DFT results

Calculations on lutetium-site cadmium in monoclinic BiLuO6Sr2 [C2/m, monoclinic] (1 in 4) with HISS yield a calculated largest eigenvalue gap in the neighborhood of the Fermi level of 3.197 eV, a calculated HOMO-LUMO energy gap ΔE_HL of 0.000 eV, a total spin moment per cell of 1 μ_B and a maximum atom-resolved spin moment of 0.161 μ_B.